DFT results

Crystal & Symmetry & Case & Theory & Remark & Result \\
\hline
Y4RuIn3 & P4/mmm & gap: HSE06 & Meep, on r2SCAN & - & mask's difference in best focus between two pitches 13.7 nm; contrast of the mask's dense lines 92.3 % \\
Dy3Ga4 & Immm & gap: HSE06 & an index that was given by hand & with an index that was given by hand & mask's difference in best focus between two pitches 15.6 nm; thickness for an optical density of 3 at 193 nm 81 nm; contrast of the mask's dense lines 95.0 %; film's refractive index n at 193 nm 0.88; film's extinction coefficient k at 193 nm 1.40 \\
PrCoSb2 & P4/nmm & gap: HSE06 & Meep, on r2SCAN & - & mask's difference in best focus between two pitches 8.9 nm; contrast of the mask's dense lines 93.3 % \\
NbTe2 & P-6m2 & gap: HSE06 & Meep, on r2SCAN+rVV10 & - & mask's difference in best focus between two pitches 9.8 nm; contrast of the mask's dense lines 94.5 % \\
Cs8NaAu6 & R-3 & gap: HSE06 & Meep, on PBEsol & - & mask's difference in best focus between two pitches 9.8 nm; contrast of the mask's dense lines 98.1 % \\